## calcium monosilicide (CaSi), thin (001)-oriented layer, about 8 Å thick, with Ba for the outermost Ca
DFT-PBE results
work function Φ: 2.11 eV

## MgNi4O5 [R-3m, #166], neutral antisite magnesium on the nickel sublattice (site 2 of 2), 40-atom cell, from the pure elements
DFT-PBEsol results
remark: doubtful
E_f: -4.42 eV